LAK on r²SCAN geometries predicts that MgZnO2 (Pmc21) with 12.5% of the Zn sites occupied by Al (2.6×10²¹ cm⁻³) (ordered alloy supercell, periodic charge-neutral doping, pristine r2SCAN lattice constants, SOC not included) (remark: the same calculation in HSE06 missed its lab check) has a shift of the absorption onset to higher energy on filling the rigid bands of the undoped host with as many electrons of 1.577 eV, an optical mass m_opt of the unperturbed host bands filled to the same electron concentration of 0.596 mₑ and a rigid-band unscreened plasma energy of the pristine host at equal electron density of 2.47 eV.

DFT (r2SCAN) gives GaAlAs2 (P-4m2) doped with beryllium to 6.8×10²⁰ cm⁻³ (6.25% of the gallium sites) (ordered alloy supercell, periodic charge-neutral doping, pristine r2SCAN lattice constants, SOC not included) (remark: the same calculation in HSE06 missed its lab check) a shift of the absorption onset to higher energy on adding as many holes to the rigid bands of the undoped host of 0.266 eV, a Drude effective mass for an equal density of holes in the rigid bands of the undoped host of 0.484 mₑ and an unscreened plasmon energy of the undoped host at matched hole density in the rigid-band approximation (RBA) of 1.40 eV.

TASK on r²SCAN geometries gives In2O3 (Ia-3) with Te on 3.12% of the In sites (9.5×10²⁰ cm⁻³) (periodic array of neutral dopants, site beside 6 O, at the undoped r2SCAN lattice, site symmetry 3, no spin-orbit coupling) (remark: the same calculation in HSE06 missed its lab check; another form is close in energy, and other methods may prefer it) a shift of the absorption onset to higher energy on filling the rigid bands of the undoped host with as many electrons of 1.128 eV, an optical mass m_opt of the unperturbed host bands filled to the same electron concentration of 0.397 mₑ and a rigid-band unscreened plasma energy of the pristine host at equal electron density of 1.82 eV.

TASK on r²SCAN geometries gives CdTe (F-43m) with As replacing 6.25% of the Te atoms (9.0×10²⁰ cm⁻³) (periodically arranged neutral impurities, cell dimensions from r2SCAN+rVV10 for the undoped crystal, no spin-orbit interaction) (remark: the same calculation in HSE06 missed its lab check) an absorption-edge blueshift of 0.227 eV, a hole optical effective mass of 0.637 mₑ and a bare free-carrier plasmon energy of 1.40 eV.

HSE06 on r²SCAN geometries gives Ge-doped ZnO (P63mc, 2.08% of Zn sites substituted, 8.8×10²⁰ cm⁻³) (ordered neutral dopants, r2SCAN lattice parameters of the pristine host, site symmetry 3m, spin-orbit coupling neglected) (remark: this method missed its lab check) a shift of the absorption onset to higher energy on filling the rigid bands of the undoped host with as many electrons of 1.632 eV, an optical mass m_opt of the unperturbed host bands filled to the same electron concentration of 0.494 mₑ and a rigid-band unscreened plasma energy of the pristine host at equal electron density of 2.22 eV.

LAK on r²SCAN geometries gives CdTe (F-43m) with P replacing 6.25% of the Te atoms (9.0×10²⁰ cm⁻³) (periodically arranged neutral impurities, cell dimensions from r2SCAN+rVV10 for the undoped crystal, no spin-orbit interaction) (remark: the same calculation in HSE06 missed its lab check) a shift of the absorption onset to higher energy on adding as many holes to the rigid bands of the undoped host of 0.373 eV, a Drude effective mass for an equal density of holes in the rigid bands of the undoped host of 0.643 mₑ and an unscreened plasmon energy of the undoped host at matched hole density in the rigid-band approximation (RBA) of 1.39 eV.

DFT (r2SCAN) gives GaAlAs2 (P-4m2) with Zn on 12.5% of the Ga sites (1.4×10²¹ cm⁻³) (ordered alloy, periodic array of neutral dopants, at the undoped r2SCAN lattice, no spin-orbit coupling) (remark: the same calculation in HSE06 missed its lab check) an absorption-edge blueshift of 0.405 eV, a hole optical effective mass of 0.516 mₑ and a bare free-carrier plasmon energy of 1.91 eV.

DFT (r2SCAN) predicts that 1.56 at.% Be-substituted Ge (Fd-3m, impurity density 6.8×10²⁰ cm⁻³) (periodic charge-neutral doping, pristine r2SCAN lattice constants, SOC not included, using the L-valley conduction band edge) (remark: the same calculation in HSE06 missed its lab check) has an absorption-edge blueshift of 0.930 eV, a hole optical effective mass of 0.318 mₑ and a bare free-carrier plasmon energy of 2.43 eV.

TASK on r²SCAN geometries gives rutile GeO2 (P42/mnm) with F on 1.04% of the O sites (7.5×10²⁰ cm⁻³) (periodic array of neutral dopants, at the undoped r2SCAN lattice, no spin-orbit coupling) (remark: the same calculation in HSE06 missed its lab check) a shift of the absorption onset to higher energy on filling the rigid bands of the undoped host with as many electrons of 0.992 eV, an optical mass m_opt of the unperturbed host bands filled to the same electron concentration of 0.427 mₑ and a rigid-band unscreened plasma energy of the pristine host at equal electron density of 1.55 eV.

DFT (r2SCAN) gives GaAs (F-43m) with Ca replacing 3.12% of the Ga atoms (6.9×10²⁰ cm⁻³) (neutral dopants in a periodic supercell, undoped r2SCAN lattice parameters, without SOC) (remark: the same calculation in HSE06 missed its lab check) an absorption-edge blueshift of 0.341 eV.

DFT (r2SCAN) predicts that GaSb (F-43m) with C replacing 1.56% of the Sb atoms (2.7×10²⁰ cm⁻³) (periodically arranged neutral impurities, cell dimensions from r2SCAN+rVV10 for the undoped crystal, no spin-orbit interaction) (remark: the same calculation in HSE06 missed its lab check) has a shift of the absorption onset to higher energy on adding as many holes to the rigid bands of the undoped host of 0.307 eV, a Drude effective mass for an equal density of holes in the rigid bands of the undoped host of 0.304 mₑ and an unscreened plasmon energy of the undoped host at matched hole density in the rigid-band approximation (RBA) of 1.12 eV.

LAK on r²SCAN geometries predicts that ZnTe (F-43m) with N on 1.56% of the Te sites (2.8×10²⁰ cm⁻³) (periodic array of neutral dopants, at the undoped r2SCAN+rVV10 lattice, no spin-orbit coupling) (remark: the same calculation in HSE06 missed its lab check) has a shift of the absorption onset to higher energy on adding as many holes to the rigid bands of the undoped host of 0.192 eV, a Drude effective mass for an equal density of holes in the rigid bands of the undoped host of 0.517 mₑ and an unscreened plasmon energy of the undoped host at matched hole density in the rigid-band approximation (RBA) of 0.861 eV.

LAK on r²SCAN geometries gives GaSb (F-43m) with Sn on 3.12% of the Ga sites (5.5×10²⁰ cm⁻³) (periodic array of neutral dopants, at the undoped r2SCAN+rVV10 lattice, no spin-orbit coupling) (remark: the same calculation in HSE06 missed its lab check) a shift of the absorption onset to higher energy on filling the rigid bands of the undoped host with as many electrons of 0.501 eV, an optical mass m_opt of the unperturbed host bands filled to the same electron concentration of 0.178 mₑ and a rigid-band unscreened plasma energy of the pristine host at equal electron density of 2.06 eV.

LAK on r²SCAN geometries predicts that MgZnO2 (Pmc21) with 12.5% of the Mg sites occupied by Al (2.6×10²¹ cm⁻³) (ordered alloy supercell, periodic charge-neutral doping, pristine r2SCAN lattice constants, SOC not included) (remark: the same calculation in HSE06 missed its lab check) has a shift of the absorption onset to higher energy on filling the rigid bands of the undoped host with as many electrons of 1.577 eV, an optical mass m_opt of the unperturbed host bands filled to the same electron concentration of 0.596 mₑ and a rigid-band unscreened plasma energy of the pristine host at equal electron density of 2.47 eV.

DFT (r2SCAN) predicts that Zn-substituted Ge (Fd-3m, dopant site fraction 3.12%, dopant density 1.4×10²¹ cm⁻³) (periodic charge-neutral doping, pristine r2SCAN lattice constants, SOC not included, using the L-valley conduction band edge) (remark: the same calculation in HSE06 missed its lab check; the Fermi level is uncertain) has an absorption-edge blueshift of 1.258 eV.

LAK on r²SCAN geometries gives InSb (F-43m) with Sn replacing 1.56% of the In atoms (2.3×10²⁰ cm⁻³) (periodically arranged neutral impurities, cell dimensions from r2SCAN+rVV10 for the undoped crystal, no spin-orbit interaction) (remark: the same calculation in HSE06 missed its lab check) a shift of the absorption onset to higher energy on filling the rigid bands of the undoped host with as many electrons of 0.809 eV, an optical mass m_opt of the unperturbed host bands filled to the same electron concentration of 0.165 mₑ and a rigid-band unscreened plasma energy of the pristine host at equal electron density of 1.37 eV.

LAK on r²SCAN geometries predicts that ZnSe (F-43m) with Li replacing 3.12% of the Zn atoms (6.9×10²⁰ cm⁻³) (neutral dopants in a periodic supercell, undoped r2SCAN lattice parameters, without SOC) (remark: the same calculation in HSE06 missed its lab check) has a shift of the absorption onset to higher energy on adding as many holes to the rigid bands of the undoped host of 0.270 eV, a Drude effective mass for an equal density of holes in the rigid bands of the undoped host of 0.718 mₑ and an unscreened plasmon energy of the undoped host at matched hole density in the rigid-band approximation (RBA) of 1.15 eV.

DFT (r2SCAN) predicts that InN (P63mc) with Si on 6.25% of the In sites (2.0×10²¹ cm⁻³) (periodic array of neutral dopants, at the undoped r2SCAN lattice, no spin-orbit coupling) (remark: the same calculation in HSE06 missed its lab check) has an optical gap widening in a charged cell of the undoped host with as many extra electrons and a uniform positive background of 2.300 eV, an electron optical effective mass (undoped host, same electron concentration, jellium background) of 0.577 mₑ and a Drude plasma frequency of the pristine host with the same electron concentration and a uniform compensating background of 2.19 eV.

TASK on r²SCAN geometries gives heavily mercury-doped InAs (F-43m, 1.1×10²¹ dopant atoms/cm³ on 6.25% of the indium sites) (periodically arranged neutral impurities, cell dimensions from r2SCAN+rVV10 for the undoped crystal, no spin-orbit interaction) (remark: the same calculation in HSE06 missed its lab check) a shift of the absorption onset to higher energy on adding as many holes to the rigid bands of the undoped host of 0.574 eV, a Drude effective mass for an equal density of holes in the rigid bands of the undoped host of 0.484 mₑ and an unscreened plasmon energy of the undoped host at matched hole density in the rigid-band approximation (RBA) of 1.78 eV.

TASK on r²SCAN geometries gives Zn2SnO4 (P4122) with Ce replacing 12.5% of the Zn atoms, i.e. 3.1×10²¹ Ce atoms per cm³ (periodically repeated neutral dopants, site with 4 O neighbors, r2SCAN lattice constants of the pristine host, no SOC) (remark: the same calculation in HSE06 missed its lab check) a shift of the absorption onset to higher energy on filling the rigid bands of the undoped host with as many electrons of 1.800 eV, an optical mass m_opt of the unperturbed host bands filled to the same electron concentration of 0.619 mₑ and a rigid-band unscreened plasma energy of the pristine host at equal electron density of 2.62 eV.

LAK on r²SCAN+rVV10 geometries gives γ-InSe (R3m) with Zn on 3.12% of the In sites (5.3×10²⁰ cm⁻³) (bulk layered crystal, periodic array of neutral dopants, site beside 3 Se and 1 In (in its layer's lower half, along z), at the undoped r2SCAN+rVV10 lattice, site symmetry 3m, no spin-orbit coupling) (remark: the same calculation in HSE06 missed its lab check; another form is close in energy, and other methods may prefer it) an absorption-edge blueshift of 0.519 eV, a hole optical effective mass of 0.576 mₑ and a bare free-carrier plasmon energy of 1.13 eV.

DFT (r2SCAN) predicts that MgZnO2 (Pmc21) with 12.5% of the Mg sites occupied by Ce (2.6×10²¹ cm⁻³) (ordered alloy supercell, periodic charge-neutral doping, pristine r2SCAN lattice constants, SOC not included) (remark: the same calculation in HSE06 missed its lab check) has a shift of the absorption onset to higher energy on filling the rigid bands of the undoped host with as many electrons of 1.588 eV, an optical mass m_opt of the unperturbed host bands filled to the same electron concentration of 0.601 mₑ and a rigid-band unscreened plasma energy of the pristine host at equal electron density of 2.46 eV.